Calculated properties

TaRu5Al4 in P4/mmm by revTPSS → density of states within about 0.2 eV of the Fermi level 0.594 states/eV per atom
AgCuSb₂ in Amm2, #38 by GGA-PBEsol → density of states within about 0.2 eV of the Fermi level 0.354 states/eV per atom, mean Fermi velocity 7.673 10⁵ m/s, Drude plasma energy (mean over directions) 5.949 eV, resistivity times mean free path, ρλ (mean over directions) 14.61 10⁻¹⁶ Ω m²